NdScTe6 in Pmmn
functional: r2SCAN+rVV10
B0: 45 GPa

Ti3Mn4FeCo4Ge4 in R3m
functional: r²SCAN
D_calc: 8.13 g cm⁻³
energy relative to the most stable decomposition products: 163 meV atom⁻¹
atomisation energy per atom: 4.40 eV per atom
density of states at the Fermi level: 0.37 per eV per atom

r-BS in R-3m
functional: optB86b-vdW
ΔHf: -0.5 eV per atom

CsRbHfWB2O9 in C2
functional: r²SCAN
ΔHf: -2.7 eV per atom

(001)-oriented YZr4N6 surface in Cmcm
functional: r²SCAN
surface energy: 1.8 J/m2

Pa2TlC in R-3m
functional: r²SCAN
ΔHf: -0.3 eV per atom

GaVO4 in Pa-3
functional: r²SCAN
theoretical VBM–CBM gap: 4.1 eV

Na2MgMnF6 in R3, (01-12) surface
functional: r2SCAN+U
remark: may be polar
surface energy: 0.7 J/m2